DFT results

| crystal | symmetry | system | theory | remark | harmonic average of the effective mass of holes over crystal directions [m_e] |
|---|---|---|---|---|---|
| GeC$_{2}$O$_{6}$ | C2, monoclinic | - | vdW-DF-cx | - | 2.041 |
| LaYAl2O6 | R32 | +1.2% uniaxial strain along [0001] | vdW-DF-cx | doubtful | 1.681 |
| hexagonal GST124 | - | - | DFT-LDA | doubtful: the gap is so narrow that the bands may be inverted | 0.061 |
| half-Heusler ZrCoBi | - | biaxial ε$_{∥}$ = +1.5%, (110) plane | r2SCAN meta-GGA | doubtful | 0.398 |
| tetragonal perovskite potassium niobate | - | -1.5% [110] uniaxial strain | r2SCAN meta-GGA | doubtful | 1.493 |
| Cs$_{2}$SnI$_{6}$ (cesium tin(IV) iodide) | Fm$\bar{3}$m, cubic | -1.5% [111] uniaxial strain | DFT (PBE) | doubtful: the gap is so narrow that the bands may be inverted | 0.984 |
| Ag2PbP2O7 | P-1 | - | DFT (PBEsol) | doubtful | 6.155 |
| scheelite-type NaO$_{4}$I | I4$_{1}$/a, tetragonal | biaxial ε$_{∥}$ = -1.5%, (001) plane | DFT (PBE) | doubtful | 7.533 |